- a free-standing (001) film of 6 cation layers cut from polar orthorhombic (Pca21) HfO2, polar axis c, with 2 HF taken up on each face per 26 Å² cell, faces named by its polarization as cut: LDA on r2SCAN+rVV10 geometries (remark: not checked against measurements; the film left that phase as it relaxed, and what it became depends on the search; rough, as the bare film leaves this phase) average adsorption energy E_ads per HF molecule, referenced to the clean slab (negative if favourable) -2.528 eV
- a free-standing (001) film of 6 cation layers cut from tetragonal (P42/nmc) ZrO2, indexed on a 3.6 × 3.6 × 5.2 Å cell, with 3 H2O taken up on each face per 26 Å² cell: HSE06 on r2SCAN+rVV10 geometries (remark: the same calculation in r2SCAN+rVV10 missed its lab check; the film left that phase as it relaxed, and what it became depends on the search) average adsorption energy E_ads per H2O molecule, referenced to the clean slab (negative if favourable) -0.916 eV
- a free-standing (100) film of 8 cation layers cut from tetragonal (P42/nmc) Hf0.5Zr0.5O2, indexed on a 3.6 × 3.6 × 5.2 Å cell, Hf and Zr in alternate planes, with 2 × (O replaced by 2 F) on each face per 37 Å² cell: PBEsol on r2SCAN+rVV10 geometries (remark: not checked against measurements; it may have no barrier to the lower form; rough, as the bare film leaves this phase; only metastable) E(products) − E(reactants) per O replaced by 2 F when the clean slab reacts with HF and liberates H2O -1.850 eV